According to revTPSS, Nb₄Hf₃C₃N₄ (Cm, No. 8) has a calculated E_gap of 0.00 eV.

At the PBE+U level, AlZnMn₄O₈ (F4̄3m, No. 216) shows an a of 8.546 Å.

At the SevenNet-l3i5 (machine-learned potential) level, ZrNb₃Ti₂N₆ (P3m1, No. 156) shows a formation energy per atom of -1.33 eV per atom.

According to GGA-PBEsol, AlScY₂O₆ (P4/mmm, No. 123) has a formation energy per atom of -3.21 eV per atom.